## SrCu2GeSb2 (P-3m1), -2% biaxial strain in the (0001) plane
optB88-vdW results
electronic density of states near the Fermi level (within about 0.2 eV): 0.118 states/eV per atom

## PdNi3B2 (Fmm2)
r2SCAN results
electronic density of states near the Fermi level (within about 0.2 eV): 0.551 states/eV per atom

## InGaBi2 (I-42d), +3.6% biaxial strain in the (001) plane, other dimensions held
r2SCAN results
electronic density of states near the Fermi level (within about 0.2 eV): 0.074 states/eV per atom
direction-averaged in-plane stress σip (positive for tension): 2.641 GPa

## L12 TiPd3, -1.2% biaxial strain in the (111) plane
mBEEF results
remark: doubtful: the average over energy may be far from the value at the Fermi level itself, and can even change the other way
electronic density of states near the Fermi level (within about 0.2 eV): 0.376 states/eV per atom
average Fermi velocity: 2.610 10⁵ m/s